First-principles data

Crystal, Case, Theory, Remark, 2D elastic constant C11 of one layer [N/m], 2D elastic constant C12 of one layer [N/m]
bilayer α-In2Se3 with oppositely polarized layers (tetrahedral sides inward) sliding from AcBbA BcCaB into AcBbA CaAbC registry, "stacking sequence read from the bottom up, capital letters denote anions", rev-vdW-DF2, not checked against measurements, 66.2, 25.6